According to r²SCAN+DMFT at 600 K with a fixed double counting, Co2LiMoN4 (I-42m, #121) (double counting: fixed, bands: r2scan, kelvin: 600) has a relative DMFT spectral weight of the magnetic ions at the poorer gap edge (taken as 0 for no gap or a gap set by a wide band) of 0.00 %.

At the r²SCAN+DMFT at 600 K with a fixed double counting level, Co4Ga5Ni (P4/m, #83) (double counting: fixed, kelvin: 600) shows a relative DMFT spectral weight of the magnetic ions at the poorer gap edge (taken as 0 for no gap or a gap set by a wide band) of 0.00 %.

According to PBEsol+DMFT at 600 K with a fixed double counting, CrHfMn3Ti (P63mc, #186) has a relative DMFT spectral weight of the magnetic ions at the poorer gap edge (taken as 0 for no gap or a gap set by a wide band) of 0.00 %.

According to PBEsol+DMFT at 600 K with a fixed double counting, Co4Nb2TiZn (P4/mmm, #123) (double counting: fixed, bands: pbesol, kelvin: 600) has a relative DMFT spectral weight of the magnetic ions at the poorer gap edge (taken as 0 for no gap or a gap set by a wide band) of 0.00 %.